{"compound": "V3GaO6", "space_group": "R3", "method": "HSE", "ΔEf [eV per atom]": -2.55}
{"compound": "Au3Al2GaSe6", "space_group": "C2/m", "method": "rMS-RPBEl", "remark": "doubtful", "orientationally averaged effective hole mass (harmonic average) [m_0]": 0.524}
{"compound": "Ba2Ga2O5", "space_group": "C2/m", "method": "HSE", "calculated minimum direct energy gap [eV]": 4.527}
{"compound": "Ca2OTe", "space_group": "I-42d", "method": "TM", "ΔEf [eV per atom]": -2.19}
{"compound": "NaIrTe2", "space_group": "R3m", "method": "GW (G₀W₀@r2SCAN)", "calculated electronic band gap [eV]": 1.16}
{"compound": "TiHfTaGe6", "space_group": "P2", "method": "SevenNet-0 (machine-learned potential)", "ΔEf [eV per atom]": -0.40}
{"compound": "AlB6N4P3", "space_group": "R3m", "system": "+3% biaxial strain in the (0001) plane", "method": "HSE", "cell volume per atom [Å^3/atom]": 9.5}
{"compound": "3R-GaSe", "system": "-2% uniaxial strain along [1-100]", "method": "LDA", "remark": "without LO-TO splitting", "maximum zone-center phonon frequency (no LO-TO splitting) [cm⁻¹]": 316, "lab value": "unstrained GaSe (γ, R3m): highest zone-centre phonon 307.4 cm⁻¹ (single crystal, 298 K, A1 mode, Raman scattering)"}
{"compound": "Sc2GaN3", "space_group": "Immm", "system": "+2.4% biaxial strain in the (001) plane, other dimensions held", "method": "B3LYP", "calculated minimum direct energy gap [eV]": 3.339}
{"compound": "MgCd2ZnTe4", "space_group": "I-4", "method": "GGA-PBEsol", "remark": "without LO-TO splitting", "maximum zone-center phonon frequency (no LO-TO splitting) [cm⁻¹]": 254}
{"compound": "MoRu4Co", "space_group": "R3", "system": "+1.6% biaxial strain in the (0001) plane, other dimensions held", "method": "r²SCAN", "minimum optical phonon frequency ω_min at the Γ point (imaginary modes negative) [cm⁻¹]": 137.5}
{"compound": "S", "space_group": "P3_221", "system": "+2.4% shear strain between [1-100] and [11-20]", "method": "PBEsol0", "calculated electronic band gap [eV]": 4.03, "lab value": "unstrained S (native sulfur, Fddd): band gap 2.6 eV (approximate)"}